Computed values

* orthorhombic Ti$_3$Ta$_2$B$_6$ (space group Cmmm, no. 65): r2SCAN orbital-resolved DOS at E$_F$ for Ti 3d (eV⁻¹ per Ti atom) 0.55, orbital-resolved DOS at E$_F$ for Ta 5d (eV⁻¹ per Ta atom) 0.49, orbital-resolved DOS at E$_F$ for B 2p (eV⁻¹ per B atom) 0.061